DFT results

Within MEAM (force field), Co2Pd (P-3m1) (+0.75% uniaxial strain along [0001]) is found to have a strain energy per atom of 0.644 meV/atom and an axial stress under uniaxial loading (tensile positive) of 2.228 GPa.

Within CHGNet 0.3.0 (machine-learned potential), SrCaTi2O6 (I-42m) (uniaxially strained by +1% along [110]) is found to have a strain energy per atom of 0.467 meV/atom and an axial stress under uniaxial loading (tensile positive) of 1.985 GPa.

ZnSiN2 (R3m) (biaxially strained by -2.4% in the (0001) plane) was studied in PBEsol, where its strain energy per atom equals 16.21 meV/atom and its half-trace of the in-plane stress tensor (compression negative) equals -10.51 GPa.

Ag3Zn3CdSn (Pmm2) (biaxially strained by -1.6% in the (100) plane) was studied in MACE-MPA-0 (machine-learned potential), where its strain energy per atom equals 2.086 meV/atom and its half-trace of the in-plane stress tensor (compression negative) equals -1.103 GPa.

GeScInSe4 (I-4m2) (biaxially strained by +2% in the (001) plane) was studied in PET-MAD-S 1.6 (machine-learned potential), where its strain energy per atom equals 8.104 meV/atom and its half-trace of the in-plane stress tensor (compression negative) equals 2.552 GPa.

AlB3N4 (P3m1) (+2% (11-20) biaxial strain, out-of-plane dimension fixed) was studied in PET-MAD-S 1.6 (machine-learned potential), where its strain energy per atom equals 14.16 meV/atom and its half-trace of the in-plane stress tensor (compression negative) equals 15.45 GPa.

Within PET-OMAD-S+D3(BJ) (machine-learned potential), Sc2InN3 (Immm) (-2% uniaxial strain along [010]) is found to have a strain energy per atom of 4.633 meV/atom and an axial stress under uniaxial loading (tensile positive) of -6.713 GPa.

Within PBEsol, AuAg3In (R3m) (-1.5% biaxial strain in the (0001) plane) (remark: doubtful) is found to have a strain energy per atom of 4.356 meV/atom.

CsRbPtI6 (F-43m) (biaxially strained by -2.4% in the (111) plane) was studied in revTPSS, where its strain energy per atom equals 3.490 meV/atom and its half-trace of the in-plane stress tensor (compression negative) equals -0.586 GPa.

Within PET-OMat-S (machine-learned potential), Co2NiAl (I4/mmm) (sheared by +2.25% between the [100] and [001] axes) is found to have a strain energy per atom of 2.200 meV/atom and a shear stress τ of 2.752 GPa.

PdNiZn2 (Pmmm) (+3.6% shear strain between [100] and [001]) was studied in PET-OMat-S (machine-learned potential), where its strain energy per atom equals 3.315 meV/atom and its shear stress τ equals 2.186 GPa.

Within PET-OMat-S (machine-learned potential), ZrNbF6 (Fm-3m) (biaxially strained by -1.5% in the (001) plane) is found to have a strain energy per atom of 5.706 meV/atom and a half-trace of the in-plane stress tensor (compression negative) of -3.333 GPa.

Within revPBE+D3(BJ), CuAu-ordered GaAlN2 (P-4m2) (uniaxially strained by -3% along [001]) is found to have a strain energy per atom of 4.798 meV/atom and an axial stress under uniaxial loading (tensile positive) of -4.495 GPa.

Within PBEsol, In4AlN5 (C2/m) (+2% (001) biaxial strain, out-of-plane dimension fixed) (remark: doubtful) is found to have a strain energy per atom of 11.91 meV/atom.

Within GFN1-xTB (tight binding), InGa5N6 (Cm) (biaxially strained by +1% in the (001) plane) is found to have a strain energy per atom of 1.363 meV/atom and a half-trace of the in-plane stress tensor (compression negative) of 1.574 GPa.

MgGeN2 (P3m1) (+1.5% uniaxial strain along [0001]) was studied in TPSS, where its strain energy per atom equals 0.966 meV/atom and its axial stress under uniaxial loading (tensile positive) equals 3.779 GPa.

Within PET-OMAD-S (machine-learned potential), Sn2CSi (R3m) (biaxially strained by +1% in the (0001) plane) is found to have a strain energy per atom of 1.826 meV/atom and a half-trace of the in-plane stress tensor (compression negative) of 1.377 GPa.

Fe7Co5Ni2 (P2/m) (+2% (001) biaxial strain, out-of-plane dimension fixed) was studied in EAM (force field), where its strain energy per atom equals 10.43 meV/atom and its half-trace of the in-plane stress tensor (compression negative) equals 7.018 GPa.

GaAlAsSb (R3m) (+2.25% shear strain between [0001] and [1-100]) was studied in PBE, where its strain energy per atom equals 1.208 meV/atom and its shear stress τ equals 0.634 GPa.

Within PET-OMat-S (machine-learned potential), alpha-La2S3 (biaxially strained by +0.5% in the (001) plane) is found to have a strain energy per atom of 0.451 meV/atom and a half-trace of the in-plane stress tensor (compression negative) of 0.573 GPa.

Within SevenNet-l3i5 (machine-learned potential), SnWO5 (Pm) (-0.8% biaxial strain in the (001) plane) is found to have a strain energy per atom of 1.874 meV/atom and a half-trace of the in-plane stress tensor (compression negative) of -2.660 GPa.

Within r2SCAN, GaAl2As3 (P3m1) (biaxially strained by +0.5% in the (0001) plane) is found to have a strain energy per atom of 0.610 meV/atom and a half-trace of the in-plane stress tensor (compression negative) of 0.848 GPa.

Hf3Sn3N8 (R-3m) (+2% (11-20) biaxial strain, out-of-plane dimension fixed) was studied in PBE, where its strain energy per atom equals 13.51 meV/atom and its half-trace of the in-plane stress tensor (compression negative) equals 7.600 GPa.

SnGeSi2O8 (C2) (biaxially strained by -1.5% in the (001) plane) was studied in PBE, where its strain energy per atom equals 0.906 meV/atom and its half-trace of the in-plane stress tensor (compression negative) equals -0.608 GPa.

Within PBEsol, Ga3AlAsSb3 (R3m) (+1.5% biaxial strain in the (0001) plane) is found to have a strain energy per atom of 4.468 meV/atom and a half-trace of the in-plane stress tensor (compression negative) of 1.781 GPa.

Within PBEsol, rock-salt AgBr (Fm-3m) (biaxially strained by +1% in the (111) plane) is found to have a strain energy per atom of 0.497 meV/atom and a half-trace of the in-plane stress tensor (compression negative) of 0.350 GPa.

In4Ga4SSe7 (P3m1) (biaxially strained by +0.75% in the (0001) plane) was studied in SevenNet-l3i5+D3(BJ) (machine-learned potential), where its strain energy per atom equals 0.833 meV/atom and its half-trace of the in-plane stress tensor (compression negative) equals 0.655 GPa.

CdHgSeTe (P3m1) (uniaxially strained by -0.5% along [0001]) was studied in r2SCAN, where its strain energy per atom equals 0.161 meV/atom and its axial stress under uniaxial loading (tensile positive) equals -0.270 GPa.

A freestanding sheet of PdNb2Te6 (+0.75% in-plane biaxial strain) was studied in PET-OMAD-S (machine-learned potential), where its strain energy per atom equals 0.757 meV/atom and its average in-plane stress (tensile positive) equals 0.416 N/m.

BaPbSn2O6 (P4/mmm) (sheared by +1.2% between the [110] and [001] axes) was studied in PBEsol, where its strain energy per atom equals 0.410 meV/atom and its shear stress τ equals 1.037 GPa.

Within MACE-MPA-0 (machine-learned potential), TiRuO4 (P2_1/c) (sheared by +3.38% between the [001] and [010] axes) is found to have a strain energy per atom of 3.542 meV/atom and a shear stress τ of 3.325 GPa.

monoclinic HfO2 (P21/c) (-3% uniaxial strain along [010]) was studied in PBE, where its strain energy per atom equals 8.626 meV/atom and its axial stress under uniaxial loading (tensile positive) equals -7.630 GPa.